Calculated properties

Compound	Space group	System	Theory	Remark	Result
Al$_2$GdZn$_2$	I4/mmm	-	hybrid DFT (HSE06)	-	lowest q = 0 optical phonon frequency ν$_{opt}$ (minus sign if imaginary) 84.85 1/cm
Ag$_2$BaF$_8$Ti	P2/m	+1.5% (100) biaxial strain	DFT (r2SCAN)	-	static k value 10.6
Pb6S2TeSe3	Amm2	-	PET-MAD-S 1.6 (machine-learned potential)	doubtful: the cell and its end members may not have kept one structure	energy of mixing ΔE$_{mix}$ (reference states: Pb$_3$SSe$_2$ and Pb$_3$STe$_2$, both in space group I4/mmm) 13.27 meV per atom
RbMgP3O6	R3	-	DFT-PBEsol	-	average volume per atom 16.2 Å3/atom
ordered Al$_{0.5}$In$_{0.5}$Sc	Pmmm	in the MgSc$_2$In lattice	DFT-PBEsol	-	lowest q = 0 optical phonon frequency ν$_{opt}$ (minus sign if imaginary) 113.6 1/cm
Y6Zn4AlGa	C2/m	-	BEEF-vdW	-	formation energy -0.43 eV/atom
SrHg3Ga	I4mm	-	HSEsol	-	average volume per atom 24.5 Å3/atom
CuNiY	P$\bar{6}$m2	-	MACE-MPA-0 (machine-learned potential)	-	elastic constant C$_{44}$ 34.46 GPa; ν (Hill average) 0.353; polycrystalline P-wave velocity 4.289 km/s; speed of sound (shear waves, polycrystal) 2.042 km/s; Debye temperature (elastic) 260.8 K
InLa$_2$	I4/mmm	-	DFT (r2SCAN)	-	formation energy -0.43 eV/atom
Ta4GaGeC2	P-6m2	-	PET-OMat-S (machine-learned potential)	-	lowest q = 0 optical phonon frequency ν$_{opt}$ (minus sign if imaginary) 62.90 1/cm
MgCuZnCdSe4	I-4	-	DFT-PBEsol	-	lowest q = 0 optical phonon frequency ν$_{opt}$ (minus sign if imaginary) 57.30 1/cm
BaO$_2$Y$_2$	I4/mmm	-	LAK	-	formation energy -2.56 eV/atom